Simulation summary

Q: What does SevenNet-0+D3(BJ) (machine-learned potential) give for lutetium titanate in C2/m?
A: The isotropic shear modulus μ (Hill approximation) is 39.19 GPa, the Young's modulus (Voigt–Reuss–Hill average) is 106.7 GPa, the Poisson's ratio (Voigt–Reuss–Hill average) is 0.361, the longitudinal sound velocity vl (polycrystalline) is 5.491 km/s, the isotropic aggregate VS is 2.562 km/s and the Debye temperature from elastic wave velocities is 355.5 K.